Calculated properties

compound & space group & case & theory & remark & result \\
\hline
CGe2Pb4Si & I-42m & - & TPSS & doubtful: it includes the strain energy of another functional's geometry & ΔHf 0.72 eV atom⁻¹ \\
HfPt4Se9Te & P3m1 & - & rVV10 & - & density of electronic states g(E) within roughly 0.4 eV on either side of the Fermi level 0.297 states/eV per atom \\
HfPdAgAl & F-43m & at 10 GPa & r2SCAN & - & lattice constant a 6.342 Å; D_calc 10.93 g/cc; mean NN distance 2.746 Å; shortest Hf nearest-neighbour distance 2.746 Å; longest center-to-vertex distance in the Hf coordination polyhedron 2.746 Å; dilatation ΔV/V -5.646 % \\
Cu2InGaTe2Se2 & Fmm2 & - & r2SCAN & - & ΔHf -0.44 eV atom⁻¹ \\